First-principles data

At the PBE0+D3(BJ) level, ordered ZnS₀.₈Se₀.₂ (space group R3m) shows a calculated band gap of 3.26 eV.
At the PET-MAD-S 1.6+D3(BJ) (machine-learned potential) level, ordered GaTe₀.₅Se₀.₂₅S₀.₂₅ (space group P3m1) (under biaxial strain of +1.2% in the (0001) plane) shows an energy relative to the unstrained cell of 2.259 meV/atom and a mean in-plane stress, positive in tension of 1.152 GPa.